First-principles data

| compound | space group | functional | θD^el [K] |
|---|---|---|---|
| monoclinic CdSbP | #5 | PBEsol | 211.5 |
| orthorhombic NbV2W9 | #71 | r2SCAN | 367.7 |
| cubic Ag3BiO4 | #218 | MACE-MPA-0 (machine-learned potential) | 169.9 |
| orthorhombic La2GaTe | #63 | PBEsol | 221.4 |
| Ca3SnSe4 | Pm-3m | vdW-DF3-opt2 | 300.9 |
| cubic Zn3CuS4 | #215 | PET-OMAD-S (machine-learned potential) | 295.8 |
| MgAsP | Pna21 | MACE-MPA-0 (machine-learned potential) | 279.9 |
| monoclinic RbGeH3 | #11 | r2SCAN | 196.0 |